{"formula": "a-In–Ga–Zn–O with cation ratio In:Ga:Zn = 2:3:1", "case": "O atom (bonded to 3 In and 1 Ga; 2.88 Å from the defect) at interstitial H (charge -1; as a hydroxyl; nearest metals Ga at 2.5 Å, In at 2.6 Å, In at 2.7 Å, In at 3.0 Å and In at 3.2 Å)", "xc": "r2SCAN", "remark": "not checked against measurements; a learned potential made the glass; it may ionize in a larger cell; metals trap two of the electrons, and in HSE06 such forms are almost never as stable as charge +1; without the cell's charged background, about 0.2 eV higher per unit of positive charge; with the core hole its sign may differ", "O 1s BE shift (initial state only) vs. mean O BE of the defect-free film [eV]": 0.46, "O 1s binding energy shift in the initial-state approximation, relative to the same atom without the defect [eV]": 0.06}
{"formula": "non-crystalline Ga-Zn oxide of metal composition Ga:Zn = 5:1", "case": "O atom (bonded to 2 Ga and 1 Zn; 2.41 Å from the defect) at an O vacancy (charge 0; the missing O was bonded to 2 Ga and 1 Zn; nearest metals Ga at 1.4 Å, Ga at 1.6 Å, Zn at 2.3 Å, Ga at 2.8 Å and Ga at 3.2 Å)", "xc": "r2SCAN", "remark": "not checked against measurements; a learned potential made the glass; with the core hole its sign may differ", "O 1s BE shift (initial state only) vs. mean O BE of the defect-free film [eV]": 0.11, "O 1s binding energy shift in the initial-state approximation, relative to the same atom without the defect [eV]": 0.39}